Task: estimate the AM05 result for Rb2Sn2AsBi (space group P3m1).
Answer: optical transition energy (median) 2.229 eV

Q: What does DFT-PBEsol give for Rb6TeSe5 (space group P31m)?
A: The optical transition energy (median) is 5.451 eV.

Q: What does DFT-PBEsol give for Mg2PN3 (space group Cmc21)?
A: The optical transition energy (median) is 8.793 eV.

Task: estimate the TASK result for LaAgO3 (space group Ama2).
Answer: optical transition energy (median) 4.097 eV

Task: estimate the DFT-PBEsol result for ordered Sc0.5Al0.25Ga0.25N (space group Pm) (superlattice, 3/3 stacking).
Answer: optical transition energy (median) 6.122 eV

Task: estimate the hybrid DFT (HSE06) result for MgZnC (space group P4/nmm) (1 + 1 superlattice).
Answer: optical transition energy (median) 5.553 eV

Task: estimate the DFT-PBEsol result for CaMgPN3 (space group Cm) (superlattice, 1/1 stacking).
Answer: optical transition energy (median) 7.844 eV

Q: What does TPSS give for Al2SeSBr2 (space group Pm)?
A: The optical transition energy (median) is 7.346 eV.

Q: What does hybrid DFT (HSE06) give for ordered KTa0.5Nb0.5O3 (space group R3m) (superlattice, 1/1 stacking) (remark: doubtful: two programs disagree under PBEsol)?
A: The optical transition energy (median) is 9.044 eV.

Q: What does r²SCAN+rVV10 give for Ge4SeSTe2 (space group Pm) (1 + 1 superlattice)?
A: The optical transition energy (median) is 2.759 eV.

Task: estimate the evGW@r²SCAN result for tin(IV) selenide (space group I-42d).
Answer: optical transition energy (median) 6.097 eV

Task: estimate the SCAN result for SrGeO3 (space group Pm-3m).
Answer: optical transition energy (median) 9.962 eV

Task: estimate the rSCAN result for ordered Rb0.5K0.5O (space group Aem2) (superlattice, 1/1 stacking).
Answer: optical transition energy (median) 10.06 eV

Task: estimate the MS-PBEl result for CeZrS4 (space group P4/nmm) (superlattice, 2/2 stacking).
Answer: optical transition energy (median) 2.753 eV

Q: What does hybrid DFT (HSE06) give for CuAgSc2S4 (space group I-4) (1 + 1 superlattice)?
A: The optical transition energy (median) is 6.134 eV.

Task: estimate the hybrid DFT (HSE06) result for RbKCu2C4 (space group P-4m2) (1 + 1 superlattice).
Answer: optical transition energy (median) 7.109 eV

Q: What does DFT (r2SCAN) give for lead diselenide (space group Pnnm)?
A: The optical transition energy (median) is 3.329 eV.

Q: What does hybrid DFT (HSE06) give for germanium-III?
A: The optical transition energy (median) is 2.949 eV.

Task: estimate the HSE06+BSE result for c-boron phosphide.
Answer: optical transition energy (median) 6.157 eV

Task: estimate the DFT (r2SCAN) result for ordered CuAl0.5Ga0.5S2 (space group I-4) (superlattice, 1/1 stacking).
Answer: optical transition energy (median) 6.209 eV

Task: estimate the DFT-PBEsol result for ordered Hf0.5Ti0.5GeO4 (space group P2/c) (superlattice, 2/2 stacking).
Answer: optical transition energy (median) 7.203 eV

Q: What does DFT (r2SCAN) give for Rb2CuAuC4 (space group P4/mmm) (1 + 1 superlattice)?
A: The optical transition energy (median) is 4.867 eV.

Q: What does hybrid DFT (HSE06) give for chalcopyrite CuGaS2 (space group I-42d)?
A: The optical transition energy (median) is 7.134 eV.

Q: What does DFT (r2SCAN) give for LaKF4 (space group P4/mmm)?
A: The optical transition energy (median) is 13.19 eV.